Computed values

formula	space group	case	functional	mean distance to the nearest neighbour [Å]	distance between the film's outermost nuclei [Å]	shortest distance between two atoms [Å]
La₂PdNiCu (010)	P2₁/m	t_film = 4.1 Å	r2SCAN	2.506	2.518	2.274
Heusler ErPd₂Sn (110)	-	t_film = 4.7 Å	PBEsol	2.726	2.946	2.708
La₂Pd₆Sn (101̄1)	P3̄m1	t_film = 3.9 Å	r2SCAN	2.687	3.064	2.627
SrPd₄Si₂ (001)	P4₂/mnm	t_film = 3.8 Å	r2SCAN	2.428	2.743	2.301
Nb₃W₄Mo₄ (100)	C2/m	t_film = 14.3 Å	r2SCAN	2.672	12.71	2.563
Li2TeS3	P21/c	(001) surface, 11.5 Å film	PBEsol	2.422	9.771	2.332
ScPd₄Ga₂Al (101̄0)	R3̄m	t_film = 3.8 Å	r2SCAN	2.520	2.853	2.382
CaAu₃Zn₃ (0001)	P6₃/m	t_film = 8.4 Å	r2SCAN	2.611	6.908	2.534
TaMo₆ (101̄1)	R3̄m	t_film = 7.6 Å	r2SCAN	2.581	6.504	2.462
RbEuS₂ (112̄0)	R3̄m	t_film = 8.3 Å	PBEsol	2.831	6.501	2.648
Mg5Pt6In	Immm	(001) surface, 18.8 Å film	r2SCAN	2.715	17.32	2.616
FePdNi (100)	I4mm	t_film = 6.5 Å	PBEsol	2.429	5.263	2.333
LiRhSe₂ (101̄0)	P3̄m1	t_film = 16.3 Å	r2SCAN	2.527	15.00	2.390
ZrRuIn (110)	Cmcm	t_film = 8.1 Å	r2SCAN	2.615	6.850	2.502
Sr₂HfPbO₆ (010)	P2₁/c	t_film = 5.9 Å	HSE06	2.101	4.965	1.925
AgAl₅ (101̄0)	P3̄m1	t_film = 5.0 Å	r2SCAN	2.576	3.110	2.531